subsurface S_i at the Ni-terminated δ-Ni2Si(100) surface (with b < a < c, S loading of 1.9 atoms/nm², energetically preferred site 2.15 to 4.3 Å deep) was studied in r²SCAN+rVV10 on rescaled rev-vdW-DF2 geometries (remark: the same calculation in rev-vdW-DF2 missed its lab check on pure metals; a host atom moved far off its site; metastable, as a structure with a displaced host atom lies over 1 eV lower), where its ΔE vs. S(ads) equals 5.95 eV.